Task: estimate the DFT-PBE result for GeSi5 in P3m1, no. 156.
Answer: formation energy per atom 0.01 eV per atom

Q: What does PBE+D3 give for AlB5As6 in P-62m, no. 189?
A: The CBM effective mass is 0.32 m_0.